Calculated properties

At the r2SCAN level, a neutral Al-on-Nb antisite in Al2TaNbO8 (Pnc2) (48-atom cell) shows a net spin moment of the cell of 2 μB and a largest spin moment on one atom of 0.583 μB.
At the AM05 level, Si substituting for B (site 3 of 4) in GaAlB4N6 (P3m1) (6.25% Si) (remark: doubtful) shows a net spin moment of the cell of 0.440 μB and a largest spin moment on one atom of 0.066 μB.
At the r2SCAN+rVV10 level, a phosphorus substitutional on oxygen (P(O)) (site 3 of 4) in LuScSi2O7 (C2, No. 5) (site fraction 1/21) shows a net spin moment of the cell of 1 μB and a largest spin moment on one atom of 0.316 μB.
According to LDA, a nitrogen substitutional on oxygen (N(O)) in β-H2NiO2 (doped with 16.7% nitrogen and biaxially strained by +0.75% in the (0001) plane) has a net spin moment of the cell of 4.999 μB and a largest spin moment on one atom of 1.302 μB.
According to HSE06, a cobalt substitutional on nickel (Co(Ni)) in Ni2AlO4 (I41/amd, No. 141) (site fraction 1/8) (remark: not the ground state) has a net spin moment of the cell of 0.984 μB and a largest spin moment on one atom of 1.718 μB.
At the revPBE level, a nitrogen substitutional on oxygen (N(O)) in ZrO2 (P42/nmc, No. 137) (with 25% nitrogen) shows a net spin moment of the cell of 1 μB and a largest spin moment on one atom of 0.654 μB.
At the PBE level, Mg substituting for Sc in ScAlSb2 (R3m) (1 in 7) (remark: doubtful) shows a net spin moment of the cell of 0.065 μB and a largest spin moment on one atom of 0.004 μB.
According to PBE+D4, a neutral S vacancy in RbLaS2 (R-3m) (under -2% of biaxial strain in the (0001) plane, 28-atom cell) (remark: doubtful: the moment doesn't fit the electron count, so bands are partly filled on this k-mesh) has a net spin moment of the cell of 0.750 μB and a largest spin moment on one atom of 0.173 μB.